Simulation summary

With LAK on r2SCAN geometries, we obtain for an O atom (bonded to 1 Ga and 2 Zn; 3.06 Å from the defect) at an O vacancy (charge +2; the missing O was bonded to 1 Ga and 3 Zn; nearest metals Zn at 1.8 Å, Ga at 2.0 Å, Zn at 2.8 Å, Zn at 2.8 Å and In at 3.5 Å) in amorphous InGaZnO4 of low density (5.24 g/cm³) (remark: such values missed their lab check; a learned potential made the glass; includes a lasting rearrangement of the glass) a C_Q(¹⁷O) of 4.52 MHz.